First-principles data

Compound; Space group; System; Theory; Result
BeZnSi2As4; I-4, No. 82; (121) slab; DFT (r2SCAN); surface energy 0.97 J/m²
MgGa2GeN4; Pmn21, No. 31; -; DFT (r2SCAN); net moment 0.00 μB per atom
aluminum monoselenide; P63/mmc, No. 194; temperature: 600, carriers: electrons, doping: 19; AMSET, without screening, in r2SCAN with spin-orbit coupling; "mobility of electrons at 600 K by AMSET 40 cm²/(V s); Seebeck coefficient with 10¹⁹ electrons per cm³ at 600 K by AMSET -418 μV/K; peak power factor with electrons at 600 K by AMSET 21.9 μW/(cm K²)"
TiMoN2; Pmmn; -; hybrid DFT (HSE06); energy of formation -1.10 eV per atom